sodium mercury selenide (Na2HgSe2) in I4/mmm, neutral Hg-site vacancy, cell size N_atoms = 25 by r2SCAN => total spin magnetic moment of the cell 2 μB, max. atomic spin moment ms 0.372 μB
sodium iron aluminum hydride (NaFeAlH6) in P312, neutral Fe-site vacancy, cell size N_atoms = 72 by r2SCAN => mean radial displacement of the defect's first coordination shell (positive outward) 0.405 Å, maximum displacement of a host atom from its unrelaxed position 1.142 Å
intermetallic FePdNi in I4mm, neutral Ni on the Fe site, relative to the pure elements, supercell of 27 atoms by PBEsol => formation enthalpy -0.1 eV
intermetallic Ag5Al2 in I4/mmm, (110) facet, d_slab = 4.3 Å by r2SCAN => mean NN distance 2.672 Å, geometric slab thickness excluding atomic radii 2.416 Å, smallest interatomic separation 2.635 Å